## SnGe3Te4 in Pmmm, No. 47
B3PW91 results
calculated direct band gap: 0.481 eV

## Pb3Mg2S5 in I4/mmm, No. 139
optB88-vdW results
calculated direct band gap: 0.721 eV

## Sb2Se2Te in R3m, +1.5% shear strain between [11-20] and [1-100]
B1WC results
calculated direct band gap: 0.851 eV

## K3Na6SbAs2O12 in I222, No. 23
M05-2X results
calculated direct band gap: 8.143 eV

## Mg2Hg2SSe3 in P3m1, No. 156, on the lattice of Mg2Cd2SSe3
HSE12 results
calculated direct band gap: 1.295 eV

## Hf2Zr2SSe7 in P3m1, No. 156, +3% biaxial strain in the (0001) plane, other dimensions held
HSE06 results
calculated direct band gap: 1.815 eV

## CsRb2PO4 in I-42m, No. 121
HSEsol results
calculated direct band gap: 5.192 eV

## tin monoxide (SnO) in Pca2_1, No. 29
HSE06 results
calculated direct band gap: 2.819 eV
orientationally averaged effective hole mass (harmonic average): 0.759 mₑ
median of the energy distribution of optical transitions: 5.042 eV
lab value: SnO (P4/nmm): smallest direct gap = 2.27 eV

## PNO2Br6 in C2/m
LDA results
calculated direct band gap: 0.447 eV

## HfTi4S10 in P-3m1, No. 164, +3% biaxial strain in the (0001) plane
r2SCAN+D3(BJ) results
calculated direct band gap: 0.439 eV

## CdZrN2 in I41/amd
r2SCAN+rVV10 results
calculated direct band gap: 1.989 eV

## BaSrAl4O8 in P1, No. 1
Hartree-Fock results
calculated direct band gap: 14.18 eV

## Ga3AlAs4 in P3m1, No. 156
HSE06 results
calculated direct band gap: 1.478 eV
lab value: Ga0.75Al0.25As (alloy, F-43m): band gap = 1.81 eV (film, 300 K, direct, reflectivity)

## SrTaBiO6 in P312
r²SCAN results
calculated direct band gap: 2.143 eV

## Li4NI in P4/nmm
HSE06+D3(BJ) results
calculated direct band gap: 1.150 eV
orientationally averaged effective hole mass (harmonic average): 0.890 mₑ

## Lu2CCl2 in R-3m, -1% uniaxial strain along [1-100]
HSE06+D3(BJ) results
calculated direct band gap: 1.820 eV